According to DFT-r2SCAN, NaInSe₂ (space group R3̄m, no. 166) has an electron effective mass of 0.36 electron masses.
At the HISS level, a free-standing 2D crystal of Pt₃NiO₈ (space group R3̄m, no. 166) (2 monolayers) shows an electron effective mass of 2.55 electron masses.
At the DFT-HSE06 level, Ag₃Hg₂In₃Te₆Se₂ (space group P1, no. 1) shows an electron effective mass of 0.06 electron masses.
At the r2SCAN+D4 level, Fr₄OCl₂ (space group I4/mmm, no. 139) shows an electron effective mass of 0.36 electron masses.
At the r2SCAN+D3(BJ) level, Ti₂PtS₄Se₂ (space group Cm, no. 8) (remark: doubtful) shows an electron effective mass of 1.32 electron masses.
At the r2SCAN+D3(BJ)-ATM level, In₂SnTeO₈ (space group Cmmm, no. 65) shows an electron effective mass of 0.23 electron masses.
According to r2SCAN+D3(BJ), a sheet of Ga2TeSe (space group P63mc) (2 layers) (remark: doubtful) has an electron effective mass of 0.16 electron masses.
At the DFT-r2SCAN level, In₂Al₂GaAs₄Sb (space group Imm2, no. 44) shows an electron effective mass of 0.07 electron masses.
According to DFT-PBEsol, Mg₂CdHgSe₄ (space group I4̄, no. 82) has an electron effective mass of 0.12 electron masses.
According to DFT (LDA), ordered Al₁.₅Ga₂.₅C₃ (space group Pm, no. 6) has an electron effective mass of 0.24 electron masses.
According to DFT-r2SCAN, SrTeF6 (space group C2/m) (remark: doubtful) has an electron effective mass of 1.19 electron masses.
According to rVV10, a free-standing 2D crystal of LuOBr (space group R3̄m, no. 166) (1L) has an electron effective mass of 0.94 electron masses.
At the DFT-r2SCAN level, BaSrMgH₆ (space group P3m1, no. 156) (remark: doubtful) shows an electron effective mass of 0.42 electron masses.
According to SCAN+rVV10, Ta₂SbO₇F (space group Cmmm, no. 65) has an electron effective mass of 0.33 electron masses.
According to DFT-HSE06, GaB4P4Sb (space group I-4) has an electron effective mass of 0.30 electron masses.
At the r2SCAN+rVV10 level, Mn₂NiO₈ (space group P3̄, no. 147) shows an electron effective mass of 1.69 electron masses.
At the DFT-r2SCAN level, Ca8BiSbTe4Br2 (space group C222) shows an electron effective mass of 0.35 electron masses.
According to DFT-PBEsol, Pb₄CdS₅ (space group I4/m, no. 87) has an electron effective mass of 0.20 electron masses.
At the DFT-r2SCAN level, Ag₂TeS₂Se (space group Cmc2₁, no. 36) shows an electron effective mass of 1.10 electron masses.
According to r2SCAN+D3(BJ), SeS3 (space group P1) has an electron effective mass of 0.39 electron masses.
At the HISS level, Ta₂NbSe₁₂I (space group P4̄2₁c, no. 114) shows an electron effective mass of 0.54 electron masses.
According to r2SCAN+D3(BJ), a sheet of As2Se3 (space group P-3m1) (1 layer) has an electron effective mass of 0.11 electron masses.
At the vdW-DF level, In₂Si₂O₇ (space group Fd3̄m, no. 227) shows an electron effective mass of 0.30 electron masses.
According to SCAN+rVV10, LiIn₅S₄Se₄ (space group P4̄2m, no. 111) has an electron effective mass of 0.19 electron masses.
At the SG4 level, ScBiSb2Se6 (space group Cm) shows an electron effective mass of 0.30 electron masses.
According to DFT-PBEsol, K₂Sc₂TeSeS₂ (space group Cm, no. 8) (remark: doubtful) has an electron effective mass of 0.67 electron masses.
According to DFT-PBEsol, CsAuS₂ (space group P4/mbm, no. 127) has an electron effective mass of 0.58 electron masses.
According to DFT (LDA), SnTeS₄ (space group Pmn2₁, no. 31) has an electron effective mass of 0.22 electron masses.
According to rSCAN, K₂Pb₂AsSb (space group P3m1, no. 156) has an electron effective mass of 0.27 electron masses.
At the r2SCAN+SOC level, MgTl₂SiTe₄ (space group I4̄2m, no. 121) shows an electron effective mass of 0.45 electron masses.
At the rVV10 level, a free-standing 2D crystal of ordered In₀.₈₇₅Ga₀.₁₂₅Se (space group Cm, no. 8) (1L) shows an electron effective mass of 0.17 electron masses.
According to HSE06+D3, HfSHBr (space group R3m) has an electron effective mass of 0.72 electron masses.